Calculated properties

HSE06 hybrid DFT run on 4H-silicon carbide in P6_3mc, ruthenium on the carbon site (RuC), 4H polytype, quasi-cubic (k) C site, neutral (remark: from a small supercell, whose images affect the defect strongly; rough, as it relaxed to another structure than r2SCAN's; that move may be an artifact of one k-point) finished: on-site spring constant k_min of ruthenium in the most compliant direction = 23.7 eV/Å², middle eigenvalue of the on-site force-constant matrix of Ru = 23.7 eV/Å², Ru self-force constant along the stiffest principal axis = 31.1 eV/Å²